V2NbCN2 (Pm) by r2SCAN => mean distance between the V site and its first-shell neighbors 2.018 angstrom